Simulation summary

| compound | space group | system | theory | remark | lowest q = 0 optical phonon frequency ν<sub>opt</sub> (minus sign if imaginary) [1/cm] |
|---|---|---|---|---|---|
| UAu2 | P6/mmm | - | BEEF-vdW | not the ground state; doubtful | 52.30 |
| Cs<sub>2</sub>MgPb | Cmcm, #63 | - | PBEsol | - | 30.36 |
| CdTeO4 | Pmn21 | - | MACE-MPA-0 (machine-learned potential) | - | 21.90 |
| ZrMo<sub>2</sub> | Fd-3m, #227 | keeping the ZrCo<sub>2</sub> lattice | MACE-MPA-0 (machine-learned potential) | - | 119.9 |
| MgBeHg<sub>2</sub>Te<sub>4</sub> | P3m1, #156 | - | PBEsol | - | 18.05 |
| Ba<sub>3</sub>CaGe<sub>2</sub>O<sub>8</sub> | P-3m1, #164 | - | PBEsol | - | -66.36 |
| Cu<sub>4</sub>NiAl<sub>5</sub> | P4/mmm, #123 | - | PBEsol | - | 82.95 |
| C<sub>24</sub>H<sub>12</sub>Cl<sub>4</sub>N<sub>4</sub>O<sub>2</sub>S<sub>8</sub> | P-1, #2 | at 2 gigapascals | r2SCAN+D3(BJ) | - | 48.87 |